Simulation summary

With scalar-relativistic ωB97M-V, we obtain for the cesium–gold neutral-atom pair in isolation (energy: CM frame, scattering: classical, potential: repulsive part, state: lowest found) (remark: not checked against measurements) a momentum-transport cross section for collisions at 100 eV of 5.89 Å², a momentum-transport cross section for collisions at 300 eV of 3.92 Å², a momentum-transport cross section for collisions at 1000 eV of 2.31 Å² and a momentum-transport cross section for collisions at 3000 eV of 1.29 Å². Calculations on the phosphorus–zinc neutral-atom pair in isolation (energy: CM frame, scattering: classical, potential: repulsive part, state: lowest found) with scalar-relativistic MP2 (remark: not checked against measurements) yield a momentum-transport cross section for collisions at 100 eV of 3.02 Å², a momentum-transport cross section for collisions at 300 eV of 1.79 Å², a momentum-transport cross section for collisions at 1000 eV of 0.932 Å² and a momentum-transport cross section for collisions at 3000 eV of 0.436 Å². With scalar-relativistic r2SCAN, we obtain for the chromium–selenium neutral-atom pair in isolation (energy: CM frame, scattering: classical, potential: repulsive part, state: lowest found) (remark: not checked against measurements) a momentum-transport cross section for collisions at 100 eV of 3.82 Å², a momentum-transport cross section for collisions at 300 eV of 2.35 Å², a momentum-transport cross section for collisions at 1000 eV of 1.21 Å² and a momentum-transport cross section for collisions at 3000 eV of 0.601 Å². With scalar-relativistic Hartree-Fock, we obtain for an isolated pair of neutral Ca and Te atoms (lowest electronic state found, classical scattering by the repulsive part of the potential, by centre-of-mass energy) (remark: not checked against measurements) a momentum-transport cross section for collisions at 100 eV of 5.09 Å², a momentum-transport cross section for collisions at 300 eV of 2.96 Å², a momentum-transport cross section for collisions at 1000 eV of 1.47 Å² and a momentum-transport cross section for collisions at 3000 eV of 0.725 Å². With scalar-relativistic PBE0, we obtain for the lithium–germanium neutral-atom pair in isolation (energy: CM frame, scattering: classical, potential: repulsive part, state: lowest found) (remark: not checked against measurements) a momentum-transport cross section for collisions at 100 eV of 1.67 Å², a momentum-transport cross section for collisions at 300 eV of 0.852 Å², a momentum-transport cross section for collisions at 1000 eV of 0.335 Å² and a momentum-transport cross section for collisions at 3000 eV of 0.127 Å². Calculations on an isolated pair of neutral Na and Br atoms (lowest electronic state found, classical scattering by the repulsive part of the potential, by centre-of-mass energy) with scalar-relativistic CCSD(T) (remark: not checked against measurements) yield a momentum-transport cross section for collisions at 100 eV of 3.09 Å², a momentum-transport cross section for collisions at 300 eV of 1.78 Å², a momentum-transport cross section for collisions at 1000 eV of 0.881 Å² and a momentum-transport cross section for collisions at 3000 eV of 0.399 Å². With scalar-relativistic Hartree-Fock, we obtain for the titanium–lead neutral-atom pair in isolation (energy: CM frame, scattering: classical, potential: repulsive part, state: lowest found) (remark: not checked against measurements) a momentum-transport cross section for collisions at 100 eV of 5.11 Å², a momentum-transport cross section for collisions at 300 eV of 3.07 Å², a momentum-transport cross section for collisions at 1000 eV of 1.64 Å² and a momentum-transport cross section for collisions at 3000 eV of 0.871 Å². Calculations on the technetium–ruthenium neutral-atom pair in isolation (energy: CM frame, scattering: classical, potential: repulsive part, state: lowest found) with scalar-relativistic ωB97M-V (remark: not checked against measurements) yield a momentum-transport cross section for collisions at 100 eV of 4.38 Å², a momentum-transport cross section for collisions at 300 eV of 2.98 Å², a momentum-transport cross section for collisions at 1000 eV of 1.77 Å² and a momentum-transport cross section for collisions at 3000 eV of 0.955 Å². Calculations on an isolated pair of neutral Se and Kr atoms (lowest electronic state found, classical scattering by the repulsive part of the potential, by centre-of-mass energy) with scalar-relativistic LDA (remark: not checked against measurements) yield a momentum-transport cross section for collisions at 100 eV of 4.49 Å², a momentum-transport cross section for collisions at 300 eV of 2.72 Å², a momentum-transport cross section for collisions at 1000 eV of 1.45 Å² and a momentum-transport cross section for collisions at 3000 eV of 0.760 Å². With scalar-relativistic MP2, we obtain for the phosphorus–potassium neutral-atom pair in isolation (energy: CM frame, scattering: classical, potential: repulsive part, state: lowest found) (remark: not checked against measurements) a momentum-transport cross section for collisions at 100 eV of 3.38 Å², a momentum-transport cross section for collisions at 300 eV of 1.91 Å², a momentum-transport cross section for collisions at 1000 eV of 0.815 Å² and a momentum-transport cross section for collisions at 3000 eV of 0.351 Å². Calculations on an isolated pair of neutral Br atoms (lowest electronic state found, classical scattering by the repulsive part of the potential, by centre-of-mass energy) with scalar-relativistic LDA (remark: not checked against measurements) yield a momentum-transport cross section for collisions at 100 eV of 4.43 Å², a momentum-transport cross section for collisions at 300 eV of 2.71 Å², a momentum-transport cross section for collisions at 1000 eV of 1.45 Å² and a momentum-transport cross section for collisions at 3000 eV of 0.761 Å². Calculations on an isolated pair of neutral Mg and Te atoms (lowest electronic state found, classical scattering by the repulsive part of the potential, by centre-of-mass energy) with scalar-relativistic r2SCAN (remark: not checked against measurements; the basis may hold a barely bound electron too tightly) yield a momentum-transport cross section for collisions at 3000 eV of 0.544 Å². With scalar-relativistic LDA, we obtain for the zinc–mercury neutral-atom pair in isolation (energy: CM frame, scattering: classical, potential: repulsive part, state: lowest found) (remark: not checked against measurements) a momentum-transport cross section for collisions at 100 eV of 4.75 Å², a momentum-transport cross section for collisions at 300 eV of 3.05 Å², a momentum-transport cross section for collisions at 1000 eV of 1.71 Å² and a momentum-transport cross section for collisions at 3000 eV of 0.955 Å². Calculations on the germanium–xenon neutral-atom pair in isolation (energy: CM frame, scattering: classical, potential: repulsive part, state: lowest found) with scalar-relativistic MP2 (remark: not checked against measurements) yield a momentum-transport cross section for collisions at 100 eV of 5.06 Å² and a momentum-transport cross section for collisions at 300 eV of 3.09 Å². Calculations on an isolated pair of neutral B and Ga atoms (lowest electronic state found, classical scattering by the repulsive part of the potential, by centre-of-mass energy) with scalar-relativistic CCSD(T) (remark: not checked against measurements) yield a momentum-transport cross section for collisions at 100 eV of 2.02 Å², a momentum-transport cross section for collisions at 300 eV of 1.08 Å², a momentum-transport cross section for collisions at 1000 eV of 0.486 Å² and a momentum-transport cross section for collisions at 3000 eV of 0.193 Å². With scalar-relativistic r2SCAN, we obtain for the chlorine–mercury neutral-atom pair in isolation (energy: CM frame, scattering: classical, potential: repulsive part, state: lowest found) (remark: not checked against measurements) a momentum-transport cross section for collisions at 100 eV of 4.36 Å², a momentum-transport cross section for collisions at 300 eV of 2.71 Å², a momentum-transport cross section for collisions at 1000 eV of 1.48 Å² and a momentum-transport cross section for collisions at 3000 eV of 0.759 Å². Calculations on the neon–nickel neutral-atom pair in isolation (energy: CM frame, scattering: classical, potential: repulsive part, state: lowest found) with scalar-relativistic r2SCAN (remark: not checked against measurements) yield a momentum-transport cross section for collisions at 100 eV of 2.49 Å², a momentum-transport cross section for collisions at 300 eV of 1.42 Å², a momentum-transport cross section for collisions at 1000 eV of 0.678 Å² and a momentum-transport cross section for collisions at 3000 eV of 0.315 Å². With scalar-relativistic r2SCAN, we obtain for an isolated pair of neutral O and Pb atoms (lowest electronic state found, classical scattering by the repulsive part of the potential, by centre-of-mass energy) (remark: not checked against measurements) a momentum-transport cross section for collisions at 100 eV of 3.35 Å², a momentum-transport cross section for collisions at 300 eV of 2.02 Å², a momentum-transport cross section for collisions at 1000 eV of 1.03 Å² and a momentum-transport cross section for collisions at 3000 eV of 0.496 Å². Calculations on the titanium–bromine neutral-atom pair in isolation (energy: CM frame, scattering: classical, potential: repulsive part, state: lowest found) with scalar-relativistic r2SCAN (remark: not checked against measurements) yield a momentum-transport cross section for collisions at 100 eV of 4.03 Å², a momentum-transport cross section for collisions at 300 eV of 2.43 Å², a momentum-transport cross section for collisions at 1000 eV of 1.21 Å² and a momentum-transport cross section for collisions at 3000 eV of 0.595 Å². With scalar-relativistic Hartree-Fock, we obtain for the silicon–sulfur neutral-atom pair in isolation (energy: CM frame, scattering: classical, potential: repulsive part, state: lowest found) (remark: not checked against measurements) a momentum-transport cross section for collisions at 100 eV of 3.05 Å², a momentum-transport cross section for collisions at 300 eV of 1.61 Å², a momentum-transport cross section for collisions at 1000 eV of 0.728 Å² and a momentum-transport cross section for collisions at 3000 eV of 0.298 Å². With scalar-relativistic ωB97M-V, we obtain for the magnesium–cadmium neutral-atom pair in isolation (energy: CM frame, scattering: classical, potential: repulsive part, state: lowest found) (remark: not checked against measurements) a momentum-transport cross section for collisions at 100 eV of 3.71 Å², a momentum-transport cross section for collisions at 300 eV of 2.22 Å², a momentum-transport cross section for collisions at 1000 eV of 1.09 Å² and a momentum-transport cross section for collisions at 3000 eV of 0.517 Å². Calculations on the bromine–rubidium neutral-atom pair in isolation (energy: CM frame, scattering: classical, potential: repulsive part, state: lowest found) with scalar-relativistic LDA (remark: not checked against measurements) yield a momentum-transport cross section for collisions at 100 eV of 4.85 Å², a momentum-transport cross section for collisions at 300 eV of 2.88 Å², a momentum-transport cross section for collisions at 1000 eV of 1.49 Å² and a momentum-transport cross section for collisions at 3000 eV of 0.785 Å². With scalar-relativistic Hartree-Fock, we obtain for the argon–bromine neutral-atom pair in isolation (energy: CM frame, scattering: classical, potential: repulsive part, state: lowest found) (remark: not checked against measurements) a momentum-transport cross section for collisions at 100 eV of 4.16 Å², a momentum-transport cross section for collisions at 300 eV of 2.42 Å², a momentum-transport cross section for collisions at 1000 eV of 1.15 Å² and a momentum-transport cross section for collisions at 3000 eV of 0.552 Å². Calculations on an isolated pair of neutral Ne and As atoms (lowest electronic state found, classical scattering by the repulsive part of the potential, by centre-of-mass energy) with scalar-relativistic Hartree-Fock (remark: not checked against measurements) yield a momentum-transport cross section for collisions at 100 eV of 2.75 Å², a momentum-transport cross section for collisions at 300 eV of 1.66 Å², a momentum-transport cross section for collisions at 1000 eV of 0.790 Å² and a momentum-transport cross section for collisions at 3000 eV of 0.357 Å². With scalar-relativistic MP2, we obtain for the nitrogen–lanthanum neutral-atom pair in isolation (energy: CM frame, scattering: classical, potential: repulsive part, state: lowest found) (remark: not checked against measurements) a momentum-transport cross section for collisions at 100 eV of 2.98 Å², a momentum-transport cross section for collisions at 300 eV of 1.81 Å², a momentum-transport cross section for collisions at 1000 eV of 0.870 Å² and a momentum-transport cross section for collisions at 3000 eV of 0.394 Å². Calculations on the aluminum–gallium neutral-atom pair in isolation (energy: CM frame, scattering: classical, potential: repulsive part, state: lowest found) with scalar-relativistic Hartree-Fock (remark: not checked against measurements) yield a momentum-transport cross section for collisions at 100 eV of 3.05 Å², a momentum-transport cross section for collisions at 300 eV of 1.79 Å², a momentum-transport cross section for collisions at 1000 eV of 0.885 Å² and a momentum-transport cross section for collisions at 3000 eV of 0.407 Å². With scalar-relativistic PBE0, we obtain for an isolated pair of neutral N and W atoms (lowest electronic state found, classical scattering by the repulsive part of the potential, by centre-of-mass energy) (remark: not checked against measurements) a momentum-transport cross section for collisions at 100 eV of 2.63 Å², a momentum-transport cross section for collisions at 300 eV of 1.66 Å², a momentum-transport cross section for collisions at 1000 eV of 0.856 Å² and a momentum-transport cross section for collisions at 3000 eV of 0.409 Å². With scalar-relativistic MP2, we obtain for the gallium–arsenic neutral-atom pair in isolation (energy: CM frame, scattering: classical, potential: repulsive part, state: lowest found) (remark: not checked against measurements) a momentum-transport cross section for collisions at 100 eV of 3.67 Å² and a momentum-transport cross section for collisions at 300 eV of 2.34 Å². With scalar-relativistic CCSD(T), we obtain for the sulfur–rubidium neutral-atom pair in isolation (energy: CM frame, scattering: classical, potential: repulsive part, state: lowest found) (remark: not checked against measurements) a momentum-transport cross section for collisions at 100 eV of 4.09 Å², a momentum-transport cross section for collisions at 300 eV of 2.39 Å², a momentum-transport cross section for collisions at 1000 eV of 1.13 Å² and a momentum-transport cross section for collisions at 3000 eV of 0.535 Å². Calculations on the lanthanum–thallium neutral-atom pair in isolation (energy: CM frame, scattering: classical, potential: repulsive part, state: lowest found) with scalar-relativistic MP2 (remark: not checked against measurements; less sure, as one determinant describes the pair poorly) yield a momentum-transport cross section for collisions at 1000 eV of 2.35 Å² and a momentum-transport cross section for collisions at 3000 eV of 1.32 Å². With scalar-relativistic CCSD(T), we obtain for an isolated pair of neutral K and Sb atoms (lowest electronic state found, classical scattering by the repulsive part of the potential, by centre-of-mass energy) (remark: not checked against measurements) a momentum-transport cross section for collisions at 100 eV of 4.81 Å², a momentum-transport cross section for collisions at 300 eV of 2.82 Å², a momentum-transport cross section for collisions at 1000 eV of 1.43 Å² and a momentum-transport cross section for collisions at 3000 eV of 0.701 Å². With scalar-relativistic CCSD(T), we obtain for the barium–mercury neutral-atom pair in isolation (energy: CM frame, scattering: classical, potential: repulsive part, state: lowest found) (remark: not checked against measurements; less sure, as one determinant describes the pair poorly) a momentum-transport cross section for collisions at 1000 eV of 2.34 Å² and a momentum-transport cross section for collisions at 3000 eV of 1.31 Å².